Computed values

Cu (space group Fm-3m), interstitial C paired with Mg substituting for Cu, 108-site supercell, 2.12 Å apart, sharing 4 host neighbours, C beside 5 Cu | PBEsol on rescaled r²SCAN geometries (remark: not checked against measurements; may not be converged with the k-mesh) | E<sub>bind</sub> (> 0 attractive, < 0 repulsive) -0.086 eV